Simulation summary

## Li2GaO2F (P-3m1)
DSH results
calculated minimum direct band gap: 8.453 eV

## Tl3Cd2Cl7 (I4/mmm)
HSE06 hybrid DFT results
calculated minimum direct band gap: 3.949 eV

## Zn4Se3Te (Pmm2), +5.4% shear strain between [100] and [001]
HSE06 hybrid DFT results
calculated minimum direct band gap: 2.143 eV

## C2H3AgClN (#11), pressure: 1.5 GPa
GW (G0W0@r²SCAN) results
calculated minimum direct band gap: 5.450 eV

## germanium dioxide (GeO2) (#46), +1% axial strain in the [100] direction
HSE06 hybrid DFT results
calculated minimum direct band gap: 5.809 eV
experiment: unstrained GeO2 (rutile, P42/mnm): band gap = 4.68 eV

## Rb2KTcO4 (#82), pressure: 5 GPa
r²SCAN0 results
calculated minimum direct band gap: 3.710 eV

## KGeSb (#156)
GW (G0W0@r²SCAN) results
calculated minimum direct band gap: 0.717 eV

## Ca2AuSb (#225)
MS0 results
calculated minimum direct band gap: 0.271 eV

## zirconium germanate (ZrGeO4) (#65), (010)-plane biaxial strain: +1.6%
HSE06 hybrid DFT results
calculated minimum direct band gap: 2.907 eV
elastic strain energy: 11.45 meV/atom
mean in-plane stress σ∥ (positive = tensile): 10.28 GPa

## Ag2WTe4 (I-42m)
HSE06 hybrid DFT results
calculated minimum direct band gap: 1.222 eV
directionally averaged hole effective mass (harmonic mean): 0.472 mₑ

## aluminum antimonate (AlSbO4) (#152), in the unit cell of AlAsO4
DD-r²SCANH results
calculated minimum direct band gap: 6.559 eV

## InGaAl4P2As4 (Cm), +2% biaxial strain in the (100) plane
HSE06 hybrid DFT results
calculated minimum direct band gap: 2.106 eV